First-principles data

- cubic MnCrNb2 (#225): r2SCAN meta-GGA compression modulus 225 GPa
- tetragonal TaTiGe (#139): r2SCAN meta-GGA lowest q = 0 optical phonon frequency ν_opt (minus sign if imaginary) 121.0 cm⁻¹
- trigonal V4Mg2CN (#164): DFT (PBEsol) electrical resistivity at 300 K 38.0 micro-ohm cm
- tetragonal Mg4CdS4Se (#119), (110) plane strained biaxially by -4.5%: optB86b-vdW energy relative to the unstrained structure 16.85 meV per atom, average in-plane stress (σ_xx + σ_yy)/2 (tensile > 0) -2.605 GPa
- trigonal W2NiCoSb4 (#164): HSE06 hybrid DFT elastic constant C33 255.3 GPa, elastic constant C44 129.3 GPa, Voigt-Reuss-Hill Poisson ratio ν_VRH 0.276, longitudinal sound speed in the polycrystalline material 4.868 km/s, isotropic aggregate V_S 2.708 km/s, elastic-constant Debye temperature T_D 341.7 K
- CdMnS2 (Pmm2): r2SCAN+rVV10 (remark: not the ground state) average electron effective mass 0.15 m₀
- monoclinic Ag4YBa (#12): HSE06 hybrid DFT volume per atom 26.4 Å³ per atom
- FrRb3I4 (Cmmm): PET-MAD-S 1.6 (machine-learned potential) lowest q = 0 optical phonon frequency ν_opt (minus sign if imaginary) 22.85 cm⁻¹
- Y2TiNbGe2 (P-4m2): r2SCAN meta-GGA spin polarization near E_F 42.50 %, max. atomic spin moment m_s 0.188 Bohr magnetons, direction-averaged Drude plasma frequency 2.741 eV, in-plane Drude plasma frequency 3.184 eV, intraband plasma energy for polarisation parallel to the c axis 1.506 eV, bulk resistivity × MFP, directional mean 22.89 10⁻¹⁶ Ω m²
- Zn2CdHgS3Se (Pm), -1.2% biaxial strain in the (001) plane: Stillinger-Weber (force field) (remark: without LO-TO splitting) highest optical phonon frequency at Γ 442 cm⁻¹
- rhombohedral Cr3V5 (#155): HISS (remark: doubtful: it relaxed to a cell whose proportions differ from the given one's by over 8%) calculated VBM–CBM gap 0.00 eV
- tetragonal CuRh2Ge (#123): DFT (PBEsol) volume per atom 13.0 Å³ per atom